According to DFT (r2SCAN), Pt4CuGa (space group C2/m, no. 12) has a shortest distance between two atoms of 2.624 Å.
According to DFT (r2SCAN), InBNP (space group Cm, no. 8) has a shortest distance between two atoms of 1.434 Å.
At the DFT (r2SCAN) level, Pt4CuSn (space group C2/m, no. 12) shows a shortest distance between two atoms of 2.687 Å.
At the DFT-PBEsol level, MgAuBiTe3 (space group P21/m, no. 11) shows a shortest distance between two atoms of 2.674 Å.
At the hybrid DFT (HSE06) level, AgBO2 (silver metaborate) (space group C2/c, no. 15) shows a shortest distance between two atoms of 1.472 Å.
At the DFT-PBEsol level, Ti2GeO6 (space group C2/c, no. 15) shows a shortest distance between two atoms of 1.748 Å.
At the DFT (r2SCAN) level, MgAg8Sn2 (space group C2/m, no. 12) shows a shortest distance between two atoms of 2.863 Å.
At the DFT (r2SCAN) level, Pb2HgO2Cl2 (space group C2/m, no. 12) shows a shortest distance between two atoms of 2.057 Å.